First-principles data

Crystal & Space group & System & Functional & Remark & Result \\
\hline
SrBiO$_{2}$I & Cmmm & - & DFT (r2SCAN) & - & calculated E$_{g}$ 3.2 eV \\
AgCl$_{6}$Cs$_{2}$In double perovskite(111) slab & - & another cut & r2SCAN+rVV10 & may be polar & surface energy γ 0.5 J/m2 \\
Na$_{2}$MoO$_{4}$ & Cmcm & - & G₀W₀@r2SCAN (with r2SCAN's spin-orbit coupling added) & - & calculated minimum direct band gap (G0W0+SOC) 7.62 eV; calculated offset of the smallest direct gap above the band gap in G0W0 with SOC 0.11 eV \\
Si: silicon with 3 Si removed, in charge state −2, structure 214ba9 & - & - & PBEsol & - & E − E$_{start}$ -1.70 eV \\
Ge: germanium with 2 C and 1 P added, and 4 Ge removed, in charge state +1, structure 8ca79b & - & - & DFT (r2SCAN) & - & E − E$_{start}$ -0.33 eV \\
SiC: 4H-SiC with 2 N and 1 Si added, structure 83bdd6 & - & - & PBEsol & - & E − E$_{start}$ -1.12 eV \\
V$_{3}$Pt & Pm$\bar{3}$m & - & DFT (PBE) & - & net magnetization 0.0 Bohr magnetons per atom \\
In2O3: In2O3 with 1 N and 2 Sn added, and 2 In removed, in charge state +1, structure 31d8c6 & - & - & PBEsol & - & E − E$_{start}$ -0.17 eV \\